Compound  Symmetry  System  Method  Remark  Result
H-covered AlN(0001)-2×2 with N adatoms  -  reaction Mg(C5H5)2(g) + H* → MgC5H5* + C5H6(g) (exchange with a surface group; the molecule's C atom bonds to the surface group's H atom, and the rest of the molecule stays on the surface) at a surface N adatom, 1.00 nm² cell  r2SCAN+rVV10  the saddle covers only a later part of the step  qB(reacting N, TS) -2.26 e; qB(reacting H, TS) 0.29 e; qB(reacting Mg, TS) 1.71 e
O-vacancy defect with 2 added F near the interface of amorphous SiO2 on amorphous InGaZnO4, model 2  -  z = 0.5 Å into amorphous InGaZnO4, with z = 0 at interface 2  r²SCAN  one site in one model; the defect moves or rebonds away from this site; a lower structure may be missing; not checked against measurements  passivation energy with respect to molecular F2 for EF at midgap of amorphous InGaZnO4 (exothermic < 0) -5.90 eV; passivation reaction energy ΔE (reactants 2 HF, product H2, negative if exothermic), EF at amorphous InGaZnO4 midgap -0.26 eV
hcp cobalt  -  hydrogen interstitial defect, minimum-energy geometry along the jump path  RPBE  -  local magnetic moment on the solute atom 0.0 μ_B; defect-induced magnetic moment change ΔM -0.5 μ_B
rearranged form of amorphous SiO2 with F  -  one impact of a neutral 25 eV Ar atom, incident along the normal, on a line that passes 0.81 Å from F at the top and 1.47 Å from Si 1.3 Å below the top, slab at 0 K, depths below the host's highest atom, negative above it  r2SCAN molecular dynamics  the total energy wasn't well conserved; one trajectory, not a mean; a learned potential made the glass  projectile kinetic energy at 37.2 fs 9.88 eV; projectile kinetic energy at 47.2 fs 9.89 eV; projectile kinetic energy at 98.4 fs 2.82 eV; projectile kinetic energy at 235.2 fs 1.05 eV; projectile kinetic energy at 352 fs 1.04 eV; projectile kinetic energy at 522.2 fs 0.76 eV
4-layer stack of InSe in AbbA BccB CbbC AccA stacking  -  bottom-up stacking notation, uppercase anions  optB86b-vdW  not checked against measurements  lattice parameter fixed to that of the isolated monolayer 4.022 Å; interlayer binding energy Eb per interface 18.73 meV/Å^2; potential step ΔV (upper minus lower vacuum) 0.0 mV; P_2D (out of plane, positive upward) 0.000 pC/m
amorphous InGaO_x (In/Ga = 1/2)  -  In atom (bonded to 5 O; 2.01 Å from the defect) at an O vacancy (charge +2; the missing O was bonded to 4 In; nearest metals In at 2.0 Å, In at 2.2 Å, In at 2.5 Å, Ga at 3.2 Å and In at 3.5 Å)  LAK on r2SCAN geometries  such values missed their lab check, which had only other elements; a learned potential made the glass; includes a lasting rearrangement of the glass  ¹¹⁵In C_Q -171 MHz
CH3-passivated Si(111) with one CH3 per outermost Si atom  -  etch step (*Si)3Si(CH3) + H2O(g) + H2O(g) → (*Si)3Si(OH) + CH4(g) + H2O(g) (H2O replacing CH3, with a second H2O as the proton's relay), 1.15 nm² slab model  transition-state theory on rev-vdW-DF2//r2SCAN+rVV10  r2SCAN+rVV10 missed its lab check on barriers  log10 of the rate constant in s⁻¹ for passage from the adsorbed state through the TS at 25 °C -42.4; log10 of the rate constant in s⁻¹ for passage from the adsorbed state through the TS at 250 °C -20.8; log10 of the rate constant in s⁻¹ for passage from the adsorbed state through the TS at 600 °C -9.4
adlayer of dmbd on Ru(10-15)  -  1.35 nm² cell, dmbd: 2,3-dimethylbutadiene  r2SCAN+rVV10//rev-vdW-DF2  not checked against measurements  coverage-averaged adsorption energy at 0.7/nm², per adsorbate, negative when stable -3.59 eV; coverage-averaged adsorption energy at 1.5/nm², per adsorbate, negative when stable -3.44 eV; coverage-averaged adsorption energy at 2.2/nm², per adsorbate, negative when stable -2.96 eV; coverage-averaged adsorption energy at 3.0/nm², per adsorbate, negative when stable -2.66 eV
electron-attachment-induced cleavage of vapor-phase SeF3 into neutral SeF2 and the atomic fluorine anion  -  -  ωB97M-V//ωB97X-D3(BJ)  not checked against measurements  0 K thermochemical threshold energy -0.68 eV
the gas-phase dissociation CH3F → CH2F + H  -  -  CCSD(T)//ωB97X-D3(BJ)  not checked against measurements  bond dissociation energy D_0 4.29 eV
gas-phase dissociation GeF4(OMe2) → GeF4 + Me2O  -  -  r2SCAN-D4//ωB97X-D3(BJ)  not checked against measurements  bond dissociation energy D_0 0.50 eV
individual Cu ad-atom on Cu(111) whose topmost layer has one in four atoms replaced by W  -  -  GGA-PBEsol  the added element's arrangement is assumed  d_min(adatom–Cu) at the saddle point of the lowest-energy hopping path 2.34 Å; perpendicular height at the transition state for the most favourable hop, referenced to the clean surface's highest atom 1.93 Å; Bader charge at the saddle point of the lowest-barrier hop -0.03 e; adatom local spin magnetic moment, magnitude, by Hirshfeld analysis at the saddle of the minimum-barrier hop 0.03 μ_B
amorphous multicomponent oxide with In, Ga and Zn cations in a mole ratio of 2:3:1  -  In atom (neighbours O at 2.04, 2.06, 2.06, 2.13 and 2.64 Å; nearest metal Zn at 2.81 Å; 4.97 Å from the defect) at an O vacancy (charge +1; the missing O was bonded to 2 In and 1 Ga; nearest metals Ga at 1.8 Å, In at 2.5 Å, In at 2.5 Å, Zn at 2.9 Å and Ga at 3.0 Å)  LAK on r2SCAN geometries  a learned potential made the glass; it may ionize in a larger cell; this form is never the stable one in HSE06  s-orbital spin population in the atom's PAW sphere 0.009 electrons; spin-up minus spin-down p occupancy of the atom's PAW sphere 0.005 electrons; d-orbital spin population in the atom's PAW sphere 0.000 electrons
monoclinic hafnium dioxide  -  ruthenium interstitial defect, charge +2, spin 1, about Ci symmetry, nucleus: Hf with 7 O at 2.02 to 2.29 Å, 4.73 Å from the atom with the most spin, mean of 2 alike  HSE  hardly checked against measurements for such a metal; the ground state is unsure; the isotropic part lacks core polarization  smallest-magnitude principal value of the ¹⁷⁷Hf hyperfine tensor 3.48 MHz; hafnium-177 hyperfine interaction tensor eigenvalue with the middle absolute value 3.56 MHz; ¹⁷⁷Hf HFC principal value Aii (greatest in magnitude) 5.12 MHz
bare (110)-oriented molybdenum surface  -  C atom (in CH3; bonded to 3 H, and to 3 Mo of the surface) of reacted AlMe2(OiPr) (split into C4H10AlO (on Mo) and CH3 (on Mo)), adsorbed at a surface density of 0.89 × 10¹⁴ per cm²  RPBE ΔSCF on r2SCAN+rVV10 geometries  not checked against measurements; other products may be lower  C 1s core-electron binding energy shift (ΔCEBE) from C bonded to 3 H and Al in an isolated AlMe2(OiPr) molecule, with the adsorbate-free slab's work function added -0.76 eV
amorphous In2O3  -  O atom (neighbours In at 2.11 Å (which has 5 O), In at 2.26 Å (5 O), In at 2.26 Å (5 O), In at 2.62 Å (6 O); 2.75 Å from the defect) at an O vacancy (charge 0; the missing O was bonded to 3 In; nearest metals In at 1.5 Å, In at 2.0 Å, In at 2.3 Å, In at 3.4 Å and In at 3.6 Å), 1 eV broadening, energy scale calibrated to ZnO's measured peak  r2SCAN with half a core hole  such values missed their lab check; a learned potential made the glass; it may ionize in a larger cell  E_onset (O K-edge, σ = 0.25 Mb) 530.59 eV; center of gravity of the O K-edge absorption from 528 to 548 eV 537.67 eV; position of the 1st of 4 absorption peaks at the O K edge 532.6 eV; energy of the 2nd of 4 peaks in the O K-edge XANES 535.2 eV; O K-edge photoabsorption peak location (no. 3 of 4) 537.2 eV; position of the 4th of 4 absorption peaks at the O K edge 543.9 eV
elementary step Mo(NH)F2* + H* → Mo(NH)F* + HF* on β-Mo2N(001) with mixed Mo/N termination  -  -  harmonic transition-state theory on optB88-vdW//rev-vdW-DF2  the same calculation in rev-vdW-DF2 missed its lab check on barriers  log10 of the forward rate constant in s⁻¹ at 200 °C, per site at unit coverages -2.6; log10 of the forward rate constant in s⁻¹ at 300 °C, per site at unit coverages 0.2; log10 of the forward rate constant in s⁻¹ at 400 °C, per site at unit coverages 2.2; log10 of the reverse rate coefficient in s⁻¹ per surface site at 300 °C, for unit coverages of the reacting species 11.8
gaseous Rh(CO)4  -  name: tetracarbonylrhodium  ωB97M-V//ωB97X-D3(BJ)  -  Rh 4d character of the excess-electron orbital in the relaxed anion 48 %; C 2p character of the excess-electron orbital in the relaxed anion 22 %; O 2p character of the excess-electron orbital in the relaxed anion 13 %; C 2s character of the excess-electron orbital in the relaxed anion 12 %; fraction of the excess-electron orbital not spanned by the occupied free-atom shells at the anion equilibrium geometry 5 %; root-mean-square radius of the excess electron's orbital at the optimized anion geometry 1.8 Å
InGaZnO4 (amorphous, low density, 5.24 g/cm³)  -  O atom (neighbours Ga at 1.86 Å (which has 4 O), Ga at 2.02 Å (5 O), In at 2.24 Å (6 O), In at 2.37 Å (5 O); 3.37 Å from the defect) at an O vacancy (charge 0; the missing O was bonded to 2 Ga and 1 Zn; nearest metals Zn at 1.5 Å, Ga at 1.5 Å, Ga at 2.6 Å, In at 3.3 Å and In at 3.8 Å)  HSE06 ΔSCF on r2SCAN geometries  not checked against measurements; a learned potential made the glass; includes a lasting rearrangement of the glass  O 1s chemical shift in binding energy, referenced to the average of all O sites in the defect-free film -0.12 eV
CdI2-type hafnium disulphide  -  substitutional tantalum on the hafnium site  DD-RSH-CAM  -  nearest-neighbour distance dNN of Ta (neighbour: S), charge +1 2.45 Å; Δr(Ta) from the lattice site, q = +1 0.01 Å; nearest-neighbour distance dNN of Ta (neighbour: S), charge 0 2.46 Å; Δr(Ta) from the lattice site, q = 0 0.00 Å; nearest-neighbour distance dNN of Ta (neighbour: S), charge -1 2.50 Å; Δr(Ta) from the lattice site, q = -1 0.00 Å
B2 RuAl  Pm-3m  Mo on Ru's site  r²SCAN  not checked against measurements  isotropic elastic dipole (positive for lattice expansion) 5.6 eV
gaseous IrF(NH2)⁻  -  triplet, anion of: amidofluoroiridium  B2GP-PLYP-D3(BJ)//ωB97X-D3(BJ)  the singlet is spin-contaminated, so the true gap may differ much  electronic energy of the singlet state with respect to the triplet state 0.19 eV
amorphous multicomponent oxide with In, Ga and Zn cations in a mole ratio of 2:1:2  -  O atom (bonded to 3 In; 2.72 Å from the defect) at an O vacancy (charge +2; the missing O was bonded to 2 In and 1 Zn; nearest metals In at 2.3 Å, In at 2.4 Å, Zn at 2.8 Å, In at 2.8 Å and In at 3.1 Å)  LAK on r2SCAN geometries  such values missed their lab check; a learned potential made the glass  C_Q(¹⁷O) 5.44 MHz
amorphous Ga-Zn oxide (Ga:Zn = 1:2)  -  Zn atom (bonded to 4 O; 2.77 Å from the defect) at interstitial H (charge -1; as H on metal; nearest metals Zn at 1.7 Å, Zn at 1.7 Å, Zn at 2.8 Å, Ga at 2.8 Å and Zn at 3.1 Å)  LAK on r2SCAN geometries  such values missed their lab check; a learned potential made the glass; usually not the lowest form at this charge  ⁶⁷Zn NQCC (C_Q) 26.5 MHz
an isolated pair of neutral Rb and Ru atoms  -  lowest electronic state found, relative to the separate atoms  scalar-relativistic r2SCAN  not checked against measurements  energy relative to the separated atoms at R = 1.3 Å 48.62 eV; energy relative to the separated atoms at R = 1.4 Å 31.22 eV; energy relative to the separated atoms at R = 1.5 Å 19.59 eV; energy relative to the separated atoms at R = 1.6 Å 12.00 eV; energy relative to the separated atoms at R = 1.8 Å 4.090 eV; energy relative to the separated atoms at R = 2 Å 1.191 eV
cubic RhAl (rhodium aluminide)  Pm-3m, #221  free-standing [100] nanowire (d = 0.95 nm), periodic Al8Rh8 cell of 16 atoms, current parallel to the wire, at 300 K  PBEsol + non-self-consistent spin-orbit coupling on rescaled r2SCAN geometries  not checked against measurements  conductance in the ballistic limit 7.35 G₀; Sharvin conductance per unit cross section GSh/A 0.806 ×10¹⁵ S/m²; specific ballistic conductance (G/A) divided by its bulk value 1.69; electrical conductivity normalized to the bulk value for the same constant relaxation time 1.37
bcc-Mo(110)/hcp-Ru(0001)/bcc-Mo(110) trilayer with 4 atomic layers of Ru  -  bottom-to-top order, 14:15:14 commensurate interface supercell (surface cells per layer), max. strain 1.8%, layer-to-layer twist of close-packed rows 11°, then 11°  PBEsol + Landauer transport  the same calculation in r2SCAN missed its lab check on sharp joins of pure metals; an idealized interface  area-normalized resistance 1.31 fΩ m²; 1 − T̄ (T̄ = mean electron transmission probability) 61.4 %; Landauer conductance per unit area 0.4683 ×10¹⁵ S/m²
Re on W's site in free-standing monolayer 2H-WSe2  -  -  r2SCAN+rVV10  such values missed their lab check  donor level (+/0) above Ev 1.02 eV; donor level (+/0) below Ec 0.68 eV; defect level ε(+1/0) with respect to the vacuum level -4.33 eV; acceptor level (0/−) above Ev 1.77 eV; acceptor level (0/−) below Ec -0.06 eV; defect level ε(0/-1) with respect to the vacuum level -3.58 eV
a-Al2O3 (7.2 OH/nm²)  -  bis(ethylcyclopentadienyl)ruthenium adsorbed, lateral cell area 1.11 nm², under 10 Pa of gas  transition-state theory on ωB97M-V//r2SCAN+rVV10  not checked against measurements; includes a surface proton's move; one patch of a glass that a learned potential made; the slab has a lower form  lg θeq for molecular adsorption at 250 °C, with no reactions considered -2.8
the aqueous cleavage of the Si-O bond of Si(OH)3-OSi(OH)3 (a cluster model of SiO2) by HO2⁻ (keeping its O-O bond)  -  3 further explicit waters, etchant at 1 mol/L, associative path  ωB97M-V/C-PCM//B3LYP-D4  this method missed its lab check  reactant-complex free energy at 25 °C, referenced to the free reactants -31.3 kJ mol⁻¹; activation free energy ΔG‡ from the isolated reactants to TS1 at 25 °C (H transfer with formation of the Si-O bond) 6.7 kJ mol⁻¹; G(adduct intermediate) − G(separated reactants) at 25 °C -12.5 kJ mol⁻¹; Gibbs energy of the Si–O cleavage transition state (TS2) at 25 °C measured from the reactants at infinite separation 27.1 kJ mol⁻¹; free energy of the product complex with respect to the isolated reactants at 25 °C -4.7 kJ mol⁻¹
B⁻ formation via the gas-phase ion-pair process B(CO) + e → B⁻ + CO⁺ + e  -  -  CCSD(T)//ωB97X-D3(BJ)  not checked against measurements  0 K thermochemical threshold energy 14.49 eV
gaseous Mo(dmae)  -  name: (2-dimethylaminoethoxo)molybdenum  PBE0-D3(BJ)//ωB97X-D3(BJ)  not checked against measurements  vertical IE 5.70 eV; adiabatic ionization energy 5.32 eV; electron affinity at the fixed neutral geometry 0.13 eV